First-principles data

transition-state theory on rev-vdW-DF2//r2SCAN+rVV10 gives the reaction O-H* + Ni(dmap)2 → O-Ni(dmap)* + Hdmap (Ni(dmap)2 = bis(1-dimethylamino-2-propoxo)nickel) at a full inhibitor layer of (dimethylamino)trimethylsilane (bound by SiMe3(NMe2) + H* → SiC3H9* + C2H7N; 0.7 per nm²) on methylated amorphous SiO2 (a model of SiOCH), with 2.8 Si-CH3 and 1.4 OH per nm² (1.45 nm² cell, gas at 10 Pa) (remark: not checked against measurements; an unconfirmed saddle; one patch of a glass that a learned potential made; the slab may have a lower form; with estimated vibrations) a log10 of the site-normalized net reaction rate in s⁻¹ at 150 °C, with competing channels neglected of -8.2, a log10 of the site-normalized net reaction rate in s⁻¹ at 250 °C, with competing channels neglected of -5.7 and a log10 of the site-normalized net reaction rate in s⁻¹ at 350 °C, with competing channels neglected of -4.6.
transition-state theory on r2SCAN+rVV10 gives the reaction [C4H9S]* + HfCp(OMe)3 → OMe* + [C4H9S]Hf(C5H5)(OMe)2 (HfCp(OMe)3 = (cyclopentadienyl)trimethoxohafnium) at a full inhibitor layer of butanethiol (bound by BuSH → C4H9S* + ½ H2; 6.1 per nm²), less one molecule per cell, on pristine W(110) (1.48 nm² slab cell, gas phase at 10 Pa) (remark: not checked against measurements; from a constrained structure, not a true saddle; the final products' energy is unknown; the reference layer relaxed to a lower form; with estimated vibrations) a log10 of the site-normalized net reaction rate in s⁻¹ at 150 °C, with competing channels neglected of -39.1, a log10 of the site-normalized net reaction rate in s⁻¹ at 250 °C, with competing channels neglected of -33.1 and a log10 of the site-normalized net reaction rate in s⁻¹ at 350 °C, with competing channels neglected of -28.9.
transition-state theory on rev-vdW-DF2//r2SCAN+rVV10 gives the reaction [C2H5O]* + Ru(chd)(CO)3 → [C2H5O]Ru(chd)(CO)2* + CO (Ru(chd)(CO)3 = tricarbonyl(1,3-cyclohexadiene)ruthenium) at a full inhibitor layer of ethanol (bound by EtOH → C2H5O* + ½ H2; 6.7 per nm²) on clean TiN(100) (1.78 nm² slab cell, gas phase at 10 Pa) (remark: not checked against measurements; from a constrained structure, not a true saddle; its electronic state is in doubt; the final products' energy is unknown; with estimated vibrations) a log10 of the site-normalized net reaction rate in s⁻¹ at 150 °C, with competing channels neglected of -67.5, a log10 of the site-normalized net reaction rate in s⁻¹ at 250 °C, with competing channels neglected of -54.9 and a log10 of the site-normalized net reaction rate in s⁻¹ at 350 °C, with competing channels neglected of -46.4.
transition-state theory on r2SCAN+rVV10 gives the reaction Ru(tmm)(CO)3 → Ru(tmm)(CO)2* + CO (Ru(tmm)(CO)3 = tricarbonyl(trimethylenemethane)ruthenium) on fluorine-functionalized amorphous HfO2 at a coverage of 6.7 F/nm² (1.19 nm² slab cell, gas phase at 10 Pa) (remark: this method missed its lab check on sticking probabilities; one patch of a glass that a learned potential made; the slab has a lower form) a log10 of the site-normalized net reaction rate in s⁻¹ at 150 °C, with competing channels neglected of -9.3, a log10 of the site-normalized net reaction rate in s⁻¹ at 250 °C, with competing channels neglected of -7.7, a log10 of the site-normalized net reaction rate in s⁻¹ at 350 °C, with competing channels neglected of -6.6 and a log10 of the site-normalized net reaction rate in s⁻¹ at 450 °C, with competing channels neglected of -5.8.
transition-state theory on optB88-vdW//r2SCAN+rVV10 gives the reaction RuCpEt(CO)2 → Ru(C5H5)Et(CO)* + CO* (RuCpEt(CO)2 = dicarbonyl(cyclopentadienyl)(ethyl)ruthenium) at a full inhibitor layer of aniline (bound by aniline → C6H6N* + ½ H2; 5.4 per nm²), less one molecule per cell, on bare Cu(111) (1.48 nm² cell, gas at 10 Pa) (remark: not checked against measurements; a lower path may exist; a surface atom is drawn up, over an unknown barrier; from a constrained structure, not a true saddle; the final products' energy is unknown; the inhibitors move aside, over an unknown barrier; with estimated vibrations) a log10 of the site-normalized net reaction rate in s⁻¹ at 150 °C, with competing channels neglected of -33.4, a log10 of the site-normalized net reaction rate in s⁻¹ at 250 °C, with competing channels neglected of -27.4 and a log10 of the site-normalized net reaction rate in s⁻¹ at 350 °C, with competing channels neglected of -23.2.
transition-state theory on r2SCAN+rVV10 gives the reaction [C7H5O2]* + Ru(EtCp)2 → EtCp* + [C7H5O2]Ru(EtCp)* (Ru(EtCp)2 = bis(ethylcyclopentadienyl)ruthenium) at a full inhibitor layer of benzoic acid (bound by PhCOOH → C7H5O2* + ½ H2; 1.9 per nm²) on pristine Ru(0001) (1.57 nm² slab cell, gas phase at 10 Pa) (remark: not checked against measurements; from a constrained structure, not a true saddle; its electronic state is in doubt; the final products' energy is unknown; with estimated vibrations) a log10 of the site-normalized net reaction rate in s⁻¹ at 150 °C, with competing channels neglected of -42.4, a log10 of the site-normalized net reaction rate in s⁻¹ at 250 °C, with competing channels neglected of -34.6 and a log10 of the site-normalized net reaction rate in s⁻¹ at 350 °C, with competing channels neglected of -29.3.
transition-state theory on rev-vdW-DF2//r2SCAN+rVV10 predicts that the reaction Ru(tmm)(CO)3 → Ru(tmm)(CO)2* + CO (Ru(tmm)(CO)3 = tricarbonyl(trimethylenemethane)ruthenium) at a full inhibitor layer of butylphosphonic acid (bound by BuPO3H2 + OH* → PC4H10O3* + H2O; 3.8 per nm²), less one molecule per cell, on disordered RuO2 layer on Ru(0001), with 3.8 OH per nm² (a model of ruthenium's native oxide) (1.57 nm² cell, gas at 10 Pa) (remark: not checked against measurements; from a constrained structure, not a true saddle; its electronic state is in doubt; one patch of a glass that a learned potential made; the final products' energy is unknown; the reference layer relaxed to a lower form; with estimated vibrations) has a log10 of the site-normalized net reaction rate in s⁻¹ at 150 °C, with competing channels neglected of -42.6, a log10 of the site-normalized net reaction rate in s⁻¹ at 250 °C, with competing channels neglected of -34.6 and a log10 of the site-normalized net reaction rate in s⁻¹ at 350 °C, with competing channels neglected of -29.2.
transition-state theory on HSE06-D3(BJ)//r2SCAN+rVV10 predicts that the reaction N-H* + Al(iBu)3 → N-Al(iBu)2* + isobutane (Al(iBu)3 = triisobutylaluminium) on NH2/NH-terminated amorphous Si3N4 (4.3 NH2/nm², 4.3 NH/nm²) (2.33 nm² slab cell, gas phase at 10 Pa) (remark: r2SCAN+rVV10 missed its lab check on sticking probabilities; a lower path may exist; its edge-sharing tetrahedra may be unusually reactive; one patch of a glass that a learned potential made; the slab has a lower form) has a log10 of the site-normalized net reaction rate in s⁻¹ at 150 °C, with competing channels neglected of -2.4, a log10 of the site-normalized net reaction rate in s⁻¹ at 250 °C, with competing channels neglected of 0.1, a log10 of the site-normalized net reaction rate in s⁻¹ at 350 °C, with competing channels neglected of 1.7 and a log10 of the site-normalized net reaction rate in s⁻¹ at 450 °C, with competing channels neglected of 1.5.
transition-state theory on rev-vdW-DF2//r2SCAN+rVV10 gives the reaction Mo(C6H6)2 → C12H11Mo* + H* (by C-H scission, and then H2O leaves to the gas, taking the surface's OH with it) on native oxide of molybdenum, modeled as amorphous MoO3 with 4.1 OH per nm² (1.46 nm² slab cell, gas phase at 10 Pa) (remark: this method missed its lab check on sticking probabilities; a higher saddle may lie on the way; a lower path may exist; a structure isn't fully relaxed; an upper limit; its electronic state is in doubt; one patch of a glass that a learned potential made; other bonds change too; the path was followed in a higher electronic state) a log10 of the site-normalized net reaction rate in s⁻¹ at 150 °C, with competing channels neglected of 0.0, a log10 of the site-normalized net reaction rate in s⁻¹ at 250 °C, with competing channels neglected of 3.3, a log10 of the site-normalized net reaction rate in s⁻¹ at 350 °C, with competing channels neglected of 4.1 and a log10 of the site-normalized net reaction rate in s⁻¹ at 450 °C, with competing channels neglected of 4.1.
transition-state theory on r2SCAN+rVV10 gives the reaction [C4H9S]* + Ru(EtCp)2 → EtCp* + [C4H9S]Ru(EtCp) (Ru(EtCp)2 = bis(ethylcyclopentadienyl)ruthenium) at a full inhibitor layer of butanethiol (bound by BuSH + OH* → C4H9S* + H2O; 5.8 per nm²), less one molecule per cell, on hydroxylated hexagonal La2O3(0001), with 10.0 OH per nm² (1.20 nm² cell, gas at 10 Pa) (remark: not checked against measurements; from a constrained structure, not a true saddle; other bonds change too; the final products' energy is unknown; the slab has a lower form; the surface has many forms, and lower ones may exist; with estimated vibrations) a log10 of the site-normalized net reaction rate in s⁻¹ at 150 °C, with competing channels neglected of -68.0, a log10 of the site-normalized net reaction rate in s⁻¹ at 250 °C, with competing channels neglected of -55.3 and a log10 of the site-normalized net reaction rate in s⁻¹ at 350 °C, with competing channels neglected of -46.7.